PBE+D3 predicts that a nanosheet of SbInSe2Te (strained +1% along both in-plane axes) has an ionization potential of 5.30 eV. PBEsol predicts that a nanosheet of ZrPtS2Se2 (strained +1.5% along both in-plane axes) (remark: doubtful) has an ionization potential of 5.52 eV. HSE06 gives a nanosheet of BiSc5Se2Te7 (remark: doubtful) an ionization potential of 6.08 eV. HSE06 predicts that a nanosheet of Zr2SnPtS8 has an ionization potential of 7.01 eV. LDA gives a nanosheet of ordered Cd0.75Zn0.25Br2 an ionization potential of 7.18 eV. r2SCAN gives a nanosheet of SbVC2 (strained +2.4% along both in-plane axes) (remark: doubtful) an ionization potential of 5.85 eV. rSCAN gives a nanosheet of GeInSbSe4 (remark: doubtful) an ionization potential of 5.58 eV. LDA gives a nanosheet of AlSb an ionization potential of 5.21 eV. PBE gives a sheet of Bi2S3 (on the lattice of Bi2Se3) an ionization potential of 6.53 eV. PBE0@PBE predicts that a nanosheet of ordered As2Se1.5S1.5 (uniaxially strained by +4% along a shortest lattice vector, transverse dimensions unchanged) (remark: doubtful) has an ionization potential of 6.35 eV. PBE predicts that a nanosheet of ordered GaSe0.5S0.5 (remark: doubtful) has an ionization potential of 5.90 eV. WC predicts that a nanosheet of ZrS2 (-1.5% uniaxial strain along the shortest lattice vector) has an ionization potential of 6.29 eV.